Computed values

## lone Mn ad-atom on Al(110)
RPBE results
remark: the same calculation in r2SCAN+rVV10 missed its lab check on metal adatoms; the adatom is metastable, as it's lower once it enters or rearranges the surface
adsorption energy referenced to the isolated gas-phase atom (negative if bound): -2.850 eV

## gaseous AlCl3(thf), name: trichloro(tetrahydrofuran)aluminium
binary-encounter-Bethe (BEB) theory on G0W0 levels//ωB97X-D3(BJ) results
remark: not checked against measurements
100 eV total electron ionisation (EI) cross-section: 23.8 Å²
200 eV total electron ionisation (EI) cross-section: 18.7 Å²
500 eV total electron ionisation (EI) cross-section: 10.8 Å²
1000 eV total electron ionisation (EI) cross-section: 6.52 Å²

## clean NiSi(010) surface (indexed in Pnma with b as the shortest axis), surface Ni atom (bonded to 5 Si, and to F of the adsorbate; 0.3 Å above the adsorbate-free surface's top heavy atom) beside intact adsorbed TaF5, surface coverage 0.89 nm⁻²
PBEsol ΔSCF on r2SCAN+rVV10 geometries results
remark: its lab check passed, but had no case like this; the thin slab distorts; the surface is metastable, as it has a lower form; partly dissociated, with a bond stretched by over 18%; its calibration, in a metal, may not carry over; at best metastable, as a reacted form is lower
EB(Ni 2p3/2) (EF = 0, calibrated to one experimental line): 852.69 eV

## carbon [Fd-3m, cubic], hydrogen–boron defect pair (H_i–B_C), M_tot = 0 μ_B at q = 0, M_tot = 1 μ_B at q = -1
DD-r2SCAN results
remark: the pair isn't bound at some charges; such values missed their lab check
ΔE_rel at q = 0, initial geometry q = -1: 1.56 eV

## zinc-blende ZnS [F-43m], N on S's site, net spin 1 μB at charge +2 and 0 μB at charge +1
HSE06 hybrid DFT results
remark: it has rearranged away from the named sites; from an extrapolated curve; such values missed their lab check
ΔE_rel at q = +2, initial geometry q = +1: 0.71 eV
S (q = +2, from the q = +1 geometry): 47

## aqueous conversion of [Ba(C10H12N2O8)(H2O)2]²⁻ (roughly dodecahedral, singlet, ligand bound by 2 amine N and 4 carboxyl O) to [Ba(C10H12N2O8)]²⁻ (pentagonal pyramidal, singlet, ligand bound by 2 amine N and 4 carboxyl O), balanced by liquid water; ligand, in any protonation state: ethylenediaminetetraacetate
PBE0-D3(BJ)/SMD//B3LYP-D4 with no outer waters results
remark: not checked against measurements
ΔG°(25 °C): 0.5 kJ mol⁻¹

## hydrogen-free silicon oxycarbide glass with 9 atomic percent carbon (simulated as Si42C10O64), reaction Si-C + HCl → Si-Cl + H-C of one molecule with one Si-C bond, at one 1.97 Å bond picked for a low transition state, with the attacked Si bonded to 2 O and 2 C, and the leaving C to 4 Si at angles of 84°, 104° and 129° to the bond, with the molecule beside it, before it reacts
r2SCAN+rVV10 results
remark: the glass is a bond-switching model
q_Bader(attacked Si): 3.02 e
QTAIM charge of the leaving C atom: -2.68 e
Bader charge on the Cl atom of the molecule: -0.33 e
atoms-in-molecules (AIM) net charge of the transferred hydrogen: 0.33 e

## CH3O adsorbed on Ru(10-15) precovered with 5.9 C2H5 per nm², 1.35 nm² cell
rev-vdW-DF2 results
remark: the layer rearranges into a higher form than its reference, and a lower one may exist; the layer has a lower arrangement that the search missed; the search may have missed a lower arrangement of the layer
sum of net atomic Bader charges over the adsorbate: -0.51 e
change in surface work function after adsorption: -0.07 eV
maximum harmonic vibrational wavenumber of the adsorbate: 2964 1/cm

## adsorbate-free β-phase Ga2O3(010), ordered monolayer of the amine C12H27N (R-NH2 → RNH2*, R = dodecyl)
rev-vdW-DF2 results
remark: this kind of calculation missed its lab check; at one density or more, includes a rearrangement of the surface
surface density that minimises the energy per adsorbed molecule (1.46, 2.91 and 4.37 compared): 1.46 molecules/nm²

## gallium vacancy near the heterointerface of pseudomorphic Al0.5Ga0.5N grown on GaN(0001), interface 2: N-polar GaN(000-1) in contact with Al0.5Ga0.5N, site 3.5 Å into Al0.5Ga0.5N with 4 N neighbours
r2SCAN meta-GGA results
remark: one site in one model; a broken-symmetry spin state; the same calculation in HSE06 missed its lab check
effective U for charge state 0: 0.91 eV

## indium zinc oxide (amorphous, 2 In per 1 Zn), In atom (neighbours O at 2.05, 2.05, 2.12, 2.16 and 2.31 Å; nearest metal Zn at 2.89 Å; 2.26 Å from the defect) at an O vacancy (charge +2; the missing O was bonded to 3 In and 1 Zn; nearest metals In at 2.3 Å, Zn at 2.4 Å, In at 2.7 Å, In at 2.8 Å and In at 3.0 Å)
LAK ΔSCF on r2SCAN geometries results
remark: not checked against measurements; a learned potential made the glass; includes a lasting rearrangement of the glass; without the cell's charged background, about 0.2 eV higher per unit of positive charge
In 3d binding energy relative to the average for indium in the defect-free film: 0.33 eV

## indium zinc oxide (amorphous, 1 In per 5 Zn), O atom (neighbours Zn at 1.84 Å (which has 4 O), Zn at 1.98 Å (4 O), Zn at 2.05 Å (5 O), In at 2.16 Å (6 O)), undefected host, quenched structure no. 3
HSE06 ΔSCF on r2SCAN geometries results
remark: not checked against measurements; a learned potential made the glass
O 1s binding energy relative to the average for oxygen in the defect-free film: -0.61 eV

## the reactant complex of the gas-phase protolysis GaF3 + (CH3)3CNH2 → Ga((CH3)3CNH)F2 + HF, singlet
ωB97M-V//ωB97X-D3(BJ) results
remark: not checked against measurements
298 K enthalpy referenced to the isolated reactants: -180.0 kJ mol⁻¹

## alpha-aluminum oxide [R-3c, rhombohedral], hydrogen–lanthanum defect pair (H_i–La_Al), charge 0, spin 1/2, about C1 symmetry, nucleus: O with 3 Al at 1.82 to 1.94 Å, 1 H at 1.97 Å and 1 La at 2.15 Å, 1.97 Å from the atom with the most spin
HSE06 hybrid DFT results
remark: this charge is never the stable one
smallest-magnitude principal value of the ¹⁷O hyperfine tensor: -42.2 MHz
intermediate-magnitude principal value of the ¹⁷O hyperfine tensor: -42.3 MHz
¹⁷O A-tensor eigenvalue of largest magnitude: -68.0 MHz
A_iso^core(¹⁷O): 5.95 MHz

## InN (P63mc) with Si on 1.39% of the In sites (4.5×10²⁰ cm⁻³), periodic array of neutral dopants, at the undoped r2SCAN lattice, no spin-orbit coupling
LAK on r2SCAN geometries results
remark: the same calculation in HSE06 missed its lab check
cc component of the optical mass tensor for undoped host bands rigidly filled to the same electron density: 0.307 mₑ
optical mass tensor component normal to c for undoped host bands rigidly filled to the same electron density: 0.334 mₑ

## an adatom of F on free-standing monolayer WS2 (2H) under 2% biaxial tension
dielectric-dependent range-separated hybrid r2SCAN results
remark: such values missed their lab check
charge-state transition level (1+/0) referenced to the VBM: 0.81 eV
charge-state transition level (1+/0) under the CBM: 1.61 eV
position of the +1/0 defect transition level relative to E_vac: -5.51 eV
charge-state transition level (0/1-) referenced to the VBM: 1.43 eV
charge-state transition level (0/1-) under the CBM: 0.99 eV
position of the 0/-1 defect transition level relative to E_vac: -4.89 eV

## bare (110) surface of NiAl, ordered monolayer of the phosphonic acid C10H6F17O3P (R-PO(OH)2 → RPO3* + H2, R = 1H,1H,2H,2H-perfluorodecyl), grafting density 3.46 molecules/nm², 2 per simulation cell
BEEF-vdW on rev-vdW-DF2 geometries results
remark: this kind of calculation missed its lab check; such changes were mostly too negative
WF shift vs. uncoated substrate: 0.31 eV

## monoclinic zirconium dioxide [P2_1/c, monoclinic], hafnium–gallium defect pair (Hf_Zr–Ga_Zr), 0 charge state, S = 1/2, symmetry close to C1
HSE06 hybrid DFT results
remark: a lower, rearranged state exists
combined contribution of all gallium atoms to the net spin magnetisation: -0.01 electrons
combined contribution of all hafnium atoms to the net spin magnetisation: 0.00 electrons
combined contribution of all oxygen atoms to the net spin magnetisation: 1.03 electrons
combined contribution of all zirconium atoms to the net spin magnetisation: -0.03 electrons

## reaction Hf(NH2)CpCl3* + H* → Hf(NH2)CpCl2* + HCl* on Hf/N-terminated HfN(100)
optB88-vdW//rev-vdW-DF2 results
remark: the same calculation in rev-vdW-DF2 missed its lab check; a reactant or product has no intact minimum
ETS − EIS, with the reactants adsorbed separately as the initial state: 3.60 eV

## gallium zinc oxide (amorphous, 5 Ga per 1 Zn), O atom (bonded to 3 Ga; 3.66 Å from the defect) at interstitial H (charge +1; as a hydroxyl; nearest metals Ga at 2.5 Å, Ga at 2.6 Å, Ga at 3.1 Å, Ga at 3.4 Å and Ga at 3.5 Å)
HSE06 on r2SCAN geometries results
remark: such values missed their lab check; a learned potential made the glass
¹⁷O quadrupole coupling C_Q (eQV_zz/h): 4.90 MHz

## amorphous SiO2 surface with 4.1 OH groups per nm², band of the antisymmetric Si-O stretch of O bonded to C and Si (mixed with the O-C stretch of CH3 bonded to O; one mode per cell) at the reacting site after the step O-H* + SiPh(OMe)3 → O-SiPh(OMe)2* + MeOH, lateral cell size 1.5 nm²
r2SCAN+rVV10 results
remark: one small patch, and a learned potential made the glass; the product may have lower forms
⟨d⟩ of the stretching bonds: 1.630 Å
interatomic force constant along the bond axis, from the Cartesian Hessian: 25.6 eV/Å²
relative contribution of the named vibration to the band: 64 %

## clean h-La2O3(0001) surface, surface O atom (bonded to Mo of the adsorbate; 3.6 Å above the adsorbate-free surface's top heavy atom) beside reacted MoF6 (split into F5MoO (with O from the slab, on La) and F (on La)), surface coverage 0.83 nm⁻²
r2SCAN ΔSCF on r2SCAN+rVV10 geometries results
remark: its lab check passed, but had no case like this; the substrate's O line converged slowly; other products may be lower; a little less sure, as it converged slowly
ΔEB(O 1s) relative to the substrate line: 3.69 eV
relaxation contribution to the O 1s chemical shift with respect to the substrate peak: -0.25 eV

## BaTiO3 perovskite with 2 Na on Ba sites and 1 oxygen vacancy per 8 f.u., most stable of the arrangements considered, mechanically free, symmetry Pm
DFT (PBEsol) results
remark: not checked against measurements
lowest Γ-point optical phonon frequency (39-atom cell, no LO-TO splitting): 57 1/cm
highest optical phonon frequency at q = 0 (39-atom cell, no non-analytical correction): 835 1/cm

## gallium zinc oxide (amorphous, 2 Ga per 1 Zn), Zn atom (bonded to 4 O; to 3 O without the defect; 3.93 Å from the defect) at an O vacancy holding one H (charge +1; as H on metal; the missing O was bonded to 2 Ga and 1 Zn; nearest metals Ga at 1.7 Å, Zn at 3.0 Å, Ga at 3.0 Å, Ga at 3.2 Å and Ga at 3.5 Å)
HSE06 on r2SCAN geometries results
remark: such values missed their lab check; a learned potential made the glass; includes a lasting rearrangement of the glass
⁶⁷Zn quadrupolar coupling constant C_Q: 41.2 MHz

## indium gallium oxide (amorphous, 3 In per 1 Ga), In atom (bonded to 5 O; 3.79 Å from the defect) at interstitial H (charge +1; as a hydroxyl; nearest metals Ga at 2.4 Å, In at 2.6 Å, In at 2.7 Å, In at 2.9 Å and In at 3.1 Å)
HSE06 on r2SCAN geometries results
remark: such values missed their lab check, which had only other elements; a learned potential made the glass
¹¹⁵In quadrupolar coupling constant C_Q: -128 MHz

## hexagonal gallium(III) nitride, nitrogen–scandium defect pair (N_i–Sc_Ga), charge +2, Cs symmetry, atom: the defect's N, with 1 N, 1 Ga and 1 Sc as neighbours
r2SCAN meta-GGA results
single-atom spring constant k_max along the stiffest direction with all other atoms clamped: 92.4 eV/Å²
self-force constant along the middle principal axis with the rest of the lattice frozen: 7.76 eV/Å²
self-force constant along the softest principal axis with the rest of the lattice frozen: 2.71 eV/Å²

## monoclinic hafnia, selenium at the oxygen position (Se_O), threefold-coordinated O site, neutral charge state, Se relaxed off-site, directionally averaged
HSE06 (partly with r2SCAN force constants) + T-matrix and Boltzmann transport results
remark: the same calculation in r2SCAN missed its lab check; the host's anharmonic force constants fit less well than usual
lattice heat conductivity for 1 × 10¹⁷ defects per cubic centimetre at room temperature: 13.1 W m-1 K-1
phononic thermal conductivity at room temperature with 1 × 10¹⁸ defects per cubic centimeter: 13.0 W m-1 K-1
lattice thermal conductivity at room temperature for a defect concentration of 1 × 10¹⁹ cm⁻³: 12.7 W m-1 K-1
kph (300 K, defect conc. 1e20 cm⁻³): 10.4 W m-1 K-1
300 K lattice thermal conductivity at a defect density of 1E21 cm-3: 5.50 W m-1 K-1

## AlP (F-43m) with Si on 1.56% of the Al sites (3.8×10²⁰ cm⁻³), periodic array of neutral dopants, at the undoped r2SCAN lattice, site symmetry -43m
r2SCAN meta-GGA results
remark: not checked against measurements
⟨dNN⟩ around Si: 2.293 Å
deviation of the silicon position from the ideal site: 0.00 Å
⟨dNN⟩ of the replaced atom in the pure host: 2.372 Å

## an extra Ba atom in amorphous La2O3, Fermi level at mid-gap
r2SCAN meta-GGA results
remark: not checked against measurements; a learned potential made the glass
minimum-energy charge state q: 2 e

## amorphous HfO2 between TaN(001) electrodes with 4.8 more O per nm², O atom (bonded to 1 Al at 1.78 Å and 2 Hf at 2.03 to 2.15 Å; bonded to the added Al; 1.7 Å into the amorphous HfO2 from the electrode's outer plane) at Al on Ta's site (in the electrode's outer plane) in a stack
PBEsol ΔSCF on r2SCAN geometries results
remark: atoms' shifts narrowly missed their lab check; one small model of the interface; the stack has a lower, rebuilt form
O 1s core-level shift relative to the same atom in the defect-free structure: 0.03 eV
ΔEB^initial(O 1s) vs. the same atom without the defect: -0.37 eV
O 1s chemical shift due to final-state effects, relative to the same atom in the defect-free system: 0.40 eV

## cubic zinc telluride, boron at the tellurium position (B_Te)
DD-RSH-CAM results
remark: spin-orbit coupling matters here, and is left out
charge-state transition level (1+/0) referenced to the VBM: 0.27 eV
charge-state transition level (1+/0) under the CBM: 2.54 eV
charge-state transition level (0/1-) referenced to the VBM: 0.77 eV
charge-state transition level (0/1-) under the CBM: 2.04 eV

## Al(CH3)2Cl(a) → Al(CH3)Cl(a) + CH3(a) on Al-terminated Al3Ta(110) with 3.6 adsorbed N(CH3)2 per nm², simulation cell of 1.4 nm² in the surface plane
r2SCAN+rVV10//rev-vdW-DF2 results
remark: the same calculation in rev-vdW-DF2 missed its lab check on clean surfaces' barriers; the layer rearranges into a higher form than its reference, and a lower one may exist
ETS − EIS, with the adsorbed reactant as initial state: 0.70 eV
apparent activation energy relative to the gas-phase reactant: -0.26 eV